Q: What does r2SCAN+U+rVV10 give for Ni(H2PO4)2·2H2O (P21/c)?
A: The r.m.s. amplitude of vibration of nickel parallel to the a axis at 298 K is 0.088 Å, the RMS atomic displacement (Ni, b axis, 298 K) is 0.081 Å, the u$_{rms}$ of Ni along c at 298 K is 0.082 Å, the r.m.s. amplitude of vibration of hydrogen parallel to the a axis at 298 K is 0.159 Å, the RMS atomic displacement (H, b axis, 298 K) is 0.160 Å and the u$_{rms}$ of H along c at 298 K is 0.150 Å.